DFT results

PBEsol predicts that the (110) cubic Mn2FeAs surface [F-43m] (6.0 Å film) (remark: doubtful) has a surface formation energy of 2.08 J m⁻².

WC predicts that the (010) monoclinic K2HgCl4 surface [C2/m] (8.3 Å film) (remark: doubtful: it includes the strain energy of another functional's geometry) has a surface formation energy of 0.21 J m⁻².

HISS predicts that the (11-20) rhombohedral CdZn3S4 surface [R3m] (3.9 Å film) (remark: doubtful: it includes the strain energy of another functional's geometry) has a surface formation energy of 0.35 J m⁻².

PET-MAD-S 1.6+D3(BJ) (machine-learned potential) predicts that the (100) tetragonal GaAl2BN4 surface [I-4] (6.3 Å film) has a surface formation energy of 5.29 J m⁻².

PBEsol predicts that the (001) surface of Ni8ZnSi2 [Immm] (15.8 Å film) has a surface formation energy of 2.57 J m⁻².

HSE06 predicts that the (10-10) hexagonal Hf2NiAsP surface [P63/mmc] (13.0 Å film) (remark: doubtful: it includes the strain energy of another functional's geometry) has a surface formation energy of 2.01 J m⁻².

r2SCAN gives the (11-20) rhombohedral NaLi4NBr2 surface [R-3m] (3.8 Å film) a surface formation energy of 0.28 J m⁻².

r2SCAN gives the (100) orthorhombic Co3Ga2Ge2 surface [Immm] (9.7 Å film) a surface formation energy of 1.27 J m⁻².